Task: estimate the ωB97M-V/SMD//B3LYP-D4 result for the fourth transition state in the aqueous oxidation of the Ge-Te bond of GeH2(OH)-TeGeH3 (a cluster model of GeTe) by H2O2 (3 further explicit waters, etchant at 1 mol/L, multistep oxidation; at this point: 2 H transfers).
Answer: WBI(Ge–Te_leaving) 0.83, IAO charge on the central Ge atom 0.80 e and IAO charge on the leaving Te 0.89 e